DFT results

Compound  Space group  System  Theory  Remark  Result
MoSi2-type Ti2Pd  I4/mmm, tetragonal  +1.5% biaxial strain in the (110) plane, other dimensions held  DFT-PBEsol  -  lowest optical phonon at the zone centre (negative if imaginary) 143.4 cm⁻¹
CaAl2O4  P2_1/m, monoclinic  +1.6% biaxial strain in the (001) plane, other dimensions held  SevenNet-0 (machine-learned potential)  without LO-TO splitting  highest zone-center phonon frequency 655 cm-1
Al3P2As  I-4m2, tetragonal  +3% biaxial strain in the (001) plane  DD-RSH-CAM  -  theoretical smallest direct gap 2.453 eV
MgVCl6  R-3  -  DFT-PBEsol  -  density 2.811 g/cm³; mean distance to the nearest neighbour 2.322 Å; lattice constant a 6.018 Å; lattice constant c 16.27 Å; mean distance from the V site to its 6 nearest neighbours 2.296 Å